First-principles data

Q: What does PET-OMAD-S (machine-learned potential) give for monoclinic Cu$_4$AlGa$_2$BS$_8$ (space group C2)?
A: The Voigt–Reuss–Hill shear modulus is 38.88 GPa, the Hill Young's modulus E$_H$ is 102.0 GPa, the max. Γ phonon freq. (computed cell) is 582.5 cm-1, the energy relative to the composition-weighted average of Cu$_2$AlGaS$_4$ and Cu$_2$GaBS$_4$ in their I$\bar{4}$ forms is 15.83 meV per atom, the Poisson's ratio (Voigt–Reuss–Hill average) is 0.312 and the speed of sound (longitudinal, polycrystalline) is 5.822 km s⁻¹.

Task: estimate the PBEsol result for monoclinic LaTlInBiSe$_4$ (space group P2/m).
Answer: Voigt–Reuss–Hill shear modulus 19.82 GPa, Hill Young's modulus E$_H$ 50.99 GPa, max. Γ phonon freq. (computed cell) 153.9 cm-1, energy relative to the composition-weighted average of LaIn$_2$BiSe$_4$ and LaTl$_2$BiSe$_4$ in their P2/m forms 6.769 meV per atom, Poisson's ratio (Voigt–Reuss–Hill average) 0.286 and speed of sound (longitudinal, polycrystalline) 3.101 km s⁻¹

Task: estimate the PBEsol result for rhombohedral CaTl$_2$PbBr$_6$ (space group R3).
Answer: Voigt–Reuss–Hill shear modulus 5.42 GPa, Hill Young's modulus E$_H$ 15.01 GPa, elastic constant C$_{11}$ 33.07 GPa, elastic constant C$_{12}$ 23.42 GPa, elastic constant C$_{13}$ 18.30 GPa and elastic constant C$_{33}$ 21.18 GPa

Q: What does PET-OMat-S+D3(BJ) (machine-learned potential) give for monoclinic BiSbSeTe$_2$ (space group Cm)?
A: The Voigt–Reuss–Hill shear modulus is 17.65 GPa, the Hill Young's modulus E$_H$ is 45.20 GPa and the Poisson's ratio (Voigt–Reuss–Hill average) is 0.280.

Task: estimate the MACE-MPA-0 (machine-learned potential) result for tetragonal Ni$_8$CuRhAl$_{10}$ (space group I4/mmm).
Answer: Voigt–Reuss–Hill shear modulus 67.33 GPa, Hill Young's modulus E$_H$ 178.5 GPa, max. Γ phonon freq. (computed cell) 339.9 cm-1, energy relative to the composition-weighted average of Ni$_4$RhAl$_5$ and Ni$_4$CuAl$_5$ in their P4/mmm forms -4.208 meV per atom, Poisson's ratio (Voigt–Reuss–Hill average) 0.326 and speed of sound (longitudinal, polycrystalline) 6.520 km s⁻¹

Q: What does MACE-MPA-0 (machine-learned potential) give for rhombohedral Cr$_2$Ti$_3$Hf$_2$N$_7$ (space group R3m)?
A: The Voigt–Reuss–Hill shear modulus is 118.5 GPa, the Hill Young's modulus E$_H$ is 305.0 GPa, the elastic constant C$_{11}$ is 397.3 GPa, the elastic constant C$_{12}$ is 159.0 GPa, the elastic constant C$_{13}$ is 162.2 GPa and the elastic constant C$_{33}$ is 381.4 GPa.

Task: estimate the PBEsol result for In8PAs7 (space group R3m).
Answer: Voigt–Reuss–Hill shear modulus 26.50 GPa, Hill Young's modulus E$_H$ 68.83 GPa, elastic constant C$_{11}$ 97.97 GPa, elastic constant C$_{12}$ 39.43 GPa and elastic constant C$_{13}$ 33.24 GPa

Task: estimate the PET-MAD-S 1.6 (machine-learned potential) result for orthorhombic AuSnSb (space group Pbca).
Answer: Voigt–Reuss–Hill shear modulus 24.06 GPa, Hill Young's modulus E$_H$ 65.62 GPa, Poisson's ratio (Voigt–Reuss–Hill average) 0.364, speed of sound (longitudinal, polycrystalline) 3.431 km s⁻¹, speed of sound (shear waves, polycrystal) 1.588 km s⁻¹ and elastic Debye temperature θ$_D$ 181.2 K

Q: What does PET-OMat-S (machine-learned potential) give for Ti2Rh2ZnCu (space group C2/m)?
A: The Voigt–Reuss–Hill shear modulus is 50.02 GPa, the Hill Young's modulus E$_H$ is 135.4 GPa, the max. Γ phonon freq. (computed cell) is 263.5 cm-1, the Poisson's ratio (Voigt–Reuss–Hill average) is 0.354, the speed of sound (longitudinal, polycrystalline) is 5.228 km s⁻¹ and the speed of sound (shear waves, polycrystal) is 2.488 km s⁻¹.

Task: estimate the SG4 result for trigonal RbGaBiH (space group P3m1).
Answer: Voigt–Reuss–Hill shear modulus 13.21 GPa, Hill Young's modulus E$_H$ 33.22 GPa, elastic constant C$_{11}$ 58.78 GPa, elastic constant C$_{12}$ 20.78 GPa and elastic constant C$_{13}$ 10.89 GPa

Task: estimate the MACE-MPA-0 (machine-learned potential) result for HfZrBi (space group I4mm).
Answer: Voigt–Reuss–Hill shear modulus 57.59 GPa, Hill Young's modulus E$_H$ 146.5 GPa, elastic constant C$_{11}$ 164.3 GPa, elastic constant C$_{12}$ 99.88 GPa, elastic constant C$_{13}$ 71.24 GPa and elastic constant C$_{33}$ 156.1 GPa

Q: What does MACE-MPA-0 (machine-learned potential) give for rhombohedral MgAlGaHfO$_6$ (space group R3)?
A: The Voigt–Reuss–Hill shear modulus is 80.20 GPa, the Hill Young's modulus E$_H$ is 206.8 GPa, the elastic constant C$_{11}$ is 313.8 GPa, the elastic constant C$_{12}$ is 135.4 GPa, the elastic constant C$_{13}$ is 84.93 GPa and the elastic constant C$_{33}$ is 254.1 GPa.

Task: estimate the PET-OMat-S (machine-learned potential) result for tetragonal V$_2$WPd$_{12}$ (space group I4/m).
Answer: Voigt–Reuss–Hill shear modulus 67.84 GPa, Hill Young's modulus E$_H$ 181.2 GPa, elastic constant C$_{11}$ 258.2 GPa, elastic constant C$_{12}$ 120.9 GPa, elastic constant C$_{13}$ 164.2 GPa and elastic constant C$_{33}$ 240.4 GPa

Task: estimate the PET-MAD-S 1.6 (machine-learned potential) result for tetragonal YAu$_2$Ga$_2$ (space group P4/nmm).
Answer: Voigt–Reuss–Hill shear modulus 30.21 GPa, Hill Young's modulus E$_H$ 82.76 GPa, elastic constant C$_{11}$ 137.0 GPa, elastic constant C$_{12}$ 73.00 GPa, elastic constant C$_{13}$ 99.03 GPa and elastic constant C$_{33}$ 150.6 GPa

Task: estimate the PET-OMat-S (machine-learned potential) result for tetragonal Sc$_3$Ir$_2$Sn (space group P4/mmm).
Answer: Voigt–Reuss–Hill shear modulus 43.21 GPa, Hill Young's modulus E$_H$ 113.5 GPa, elastic constant C$_{11}$ 191.9 GPa, elastic constant C$_{12}$ 53.16 GPa, elastic constant C$_{13}$ 72.60 GPa and elastic constant C$_{33}$ 137.7 GPa

Q: What does MACE-MPA-0 (machine-learned potential) give for tetragonal Fe$_2$RhAu$_5$Al$_4$ (space group I4/mmm)?
A: The Voigt–Reuss–Hill shear modulus is 18.97 GPa, the Hill Young's modulus E$_H$ is 54.48 GPa, the max. Γ phonon freq. (computed cell) is 273.8 cm-1, the Poisson's ratio (Voigt–Reuss–Hill average) is 0.436, the speed of sound (longitudinal, polycrystalline) is 3.761 km s⁻¹ and the speed of sound (shear waves, polycrystal) is 1.270 km s⁻¹.

Q: What does MACE-MPA-0 (machine-learned potential) give for Hf2TiSiGe (space group Cm)?
A: The Voigt–Reuss–Hill shear modulus is 69.84 GPa, the Hill Young's modulus E$_H$ is 179.8 GPa, the max. Γ phonon freq. (computed cell) is 396.5 cm-1, the energy relative to the composition-weighted average of Hf$_2$TiSi$_2$ and Hf$_2$TiGe$_2$ in their C2/m forms is 4.689 meV per atom, the Poisson's ratio (Voigt–Reuss–Hill average) is 0.287 and the speed of sound (longitudinal, polycrystalline) is 4.973 km s⁻¹.

Q: What does MACE-MPA-0+D3(BJ) (machine-learned potential) give for cubic Ca$_6$SiGeO$_2$ (space group Fm$\bar{3}$m)?
A: The Voigt–Reuss–Hill shear modulus is 46.87 GPa, the Hill Young's modulus E$_H$ is 112.6 GPa, the max. Γ phonon freq. (computed cell) is 366.5 cm-1, the Poisson's ratio (Voigt–Reuss–Hill average) is 0.201, the speed of sound (longitudinal, polycrystalline) is 6.511 km s⁻¹ and the speed of sound (shear waves, polycrystal) is 3.982 km s⁻¹.

Q: What does PET-OMat-S (machine-learned potential) give for monoclinic Sc$_4$Ni$_4$GaSi$_3$ (space group P2/m)?
A: The Voigt–Reuss–Hill shear modulus is 74.91 GPa, the Hill Young's modulus E$_H$ is 186.8 GPa, the max. Γ phonon freq. (computed cell) is 399.9 cm-1, the energy relative to the composition-weighted average of ScNiGa and ScNiSi in their Imma forms is 2.601 meV per atom, the Poisson's ratio (Voigt–Reuss–Hill average) is 0.246 and the speed of sound (longitudinal, polycrystalline) is 6.407 km s⁻¹.

Task: estimate the PBEsol result for trigonal CsGeBiBr$_6$ (space group P312).
Answer: Voigt–Reuss–Hill shear modulus 3.57 GPa, Hill Young's modulus E$_H$ 9.70 GPa, elastic constant C$_{11}$ 20.08 GPa and elastic constant C$_{12}$ 12.38 GPa

Q: What does MACE-MPA-0 (machine-learned potential) give for rhombohedral HfZr$_2$NbN$_4$ (space group R3m)?
A: The Voigt–Reuss–Hill shear modulus is 115.8 GPa, the Hill Young's modulus E$_H$ is 304.0 GPa, the elastic constant C$_{11}$ is 413.9 GPa, the elastic constant C$_{12}$ is 180.2 GPa, the elastic constant C$_{13}$ is 211.4 GPa and the elastic constant C$_{33}$ is 392.0 GPa.

Q: What does MACE-MPA-0 (machine-learned potential) give for cubic Rb$_2$RuI$_6$ (space group Fm$\bar{3}$m)?
A: The Voigt–Reuss–Hill shear modulus is 3.82 GPa, the Hill Young's modulus E$_H$ is 9.85 GPa, the elastic constant C$_{11}$ is 11.71 GPa, the elastic constant C$_{12}$ is 5.94 GPa, the elastic constant C$_{44}$ is 4.60 GPa and the Poisson's ratio (Voigt–Reuss–Hill average) is 0.291.

Q: What does MACE-MPA-0 (machine-learned potential) give for orthorhombic Hf$_2$ZrRu$_3$Ge$_2$Si (space group Amm2)?
A: The Voigt–Reuss–Hill shear modulus is 89.51 GPa, the Hill Young's modulus E$_H$ is 235.6 GPa, the max. Γ phonon freq. (computed cell) is 386.6 cm-1, the Poisson's ratio (Voigt–Reuss–Hill average) is 0.316, the speed of sound (longitudinal, polycrystalline) is 5.618 km s⁻¹ and the speed of sound (shear waves, polycrystal) is 2.913 km s⁻¹.

Q: What does MACE-MPA-0 (machine-learned potential) give for tetragonal CrAl$_2$ (space group I4$_1$/amd)?
A: The Voigt–Reuss–Hill shear modulus is 52.65 GPa, the Hill Young's modulus E$_H$ is 131.4 GPa, the elastic constant C$_{11}$ is 125.0 GPa, the elastic constant C$_{12}$ is 79.08 GPa, the elastic constant C$_{13}$ is 65.32 GPa and the elastic constant C$_{33}$ is 116.7 GPa.

Q: What does PET-OMat-S (machine-learned potential) give for trigonal Fe$_2$Co$_3$Ga (space group P$\bar{3}$m1)?
A: The Voigt–Reuss–Hill shear modulus is 83.04 GPa, the Hill Young's modulus E$_H$ is 216.8 GPa, the elastic constant C$_{11}$ is 331.8 GPa, the elastic constant C$_{12}$ is 128.2 GPa, the elastic constant C$_{13}$ is 98.81 GPa and the elastic constant C$_{33}$ is 355.5 GPa.

Task: estimate the PET-OMat-S (machine-learned potential) result for AuCu2Sn3 (space group R-3).
Answer: Voigt–Reuss–Hill shear modulus 30.89 GPa, Hill Young's modulus E$_H$ 81.92 GPa, elastic constant C$_{11}$ 117.2 GPa, elastic constant C$_{12}$ 62.48 GPa, elastic constant C$_{13}$ 55.11 GPa and elastic constant C$_{33}$ 126.1 GPa

Task: estimate the PBEsol result for rhombohedral MgCdHg$_3$S$_5$ (space group R3m).
Answer: Voigt–Reuss–Hill shear modulus 16.42 GPa, Hill Young's modulus E$_H$ 45.13 GPa, elastic constant C$_{11}$ 88.84 GPa, elastic constant C$_{12}$ 49.69 GPa and elastic constant C$_{13}$ 42.49 GPa

Q: What does MACE-MPA-0 (machine-learned potential) give for rhombohedral ordered PdSe$_{0.25}$S$_{1.75}$ (space group R3)?
A: The Voigt–Reuss–Hill shear modulus is 16.42 GPa, the Hill Young's modulus E$_H$ is 45.49 GPa, the max. Γ phonon freq. (computed cell) is 418.4 cm-1, the Poisson's ratio (Voigt–Reuss–Hill average) is 0.385, the speed of sound (longitudinal, polycrystalline) is 3.935 km s⁻¹ and the speed of sound (shear waves, polycrystal) is 1.703 km s⁻¹.

Task: estimate the PBEsol result for KGeTe3 (space group P-1).
Answer: Voigt–Reuss–Hill shear modulus 6.82 GPa, Hill Young's modulus E$_H$ 17.94 GPa, Poisson's ratio (Voigt–Reuss–Hill average) 0.316, speed of sound (longitudinal, polycrystalline) 2.309 km s⁻¹ and speed of sound (shear waves, polycrystal) 1.198 km s⁻¹

Q: What does PET-MAD-S 1.6 (machine-learned potential) give for Ti3Ir2In3 (space group P-62m)?
A: The Voigt–Reuss–Hill shear modulus is 63.48 GPa, the Hill Young's modulus E$_H$ is 165.2 GPa, the elastic constant C$_{11}$ is 218.9 GPa, the elastic constant C$_{12}$ is 113.0 GPa, the elastic constant C$_{13}$ is 86.93 GPa and the elastic constant C$_{33}$ is 238.3 GPa.

Task: estimate the MACE-MPA-0 (machine-learned potential) result for hexagonal Ti$_3$Fe$_3$AsP$_2$ (space group P$\bar{6}$2m).
Answer: Voigt–Reuss–Hill shear modulus 88.06 GPa, Hill Young's modulus E$_H$ 229.1 GPa, elastic constant C$_{11}$ 314.2 GPa, elastic constant C$_{12}$ 106.2 GPa, elastic constant C$_{13}$ 151.8 GPa and elastic constant C$_{33}$ 275.1 GPa

Q: What does MACE-MPA-0 (machine-learned potential) give for monoclinic Mg$_3$HgSSe$_3$ (space group Pm)?
A: The Voigt–Reuss–Hill shear modulus is 16.23 GPa, the Hill Young's modulus E$_H$ is 43.55 GPa, the Poisson's ratio (Voigt–Reuss–Hill average) is 0.341, the speed of sound (longitudinal, polycrystalline) is 4.030 km s⁻¹, the speed of sound (shear waves, polycrystal) is 1.978 km s⁻¹ and the elastic Debye temperature θ$_D$ is 220.1 K.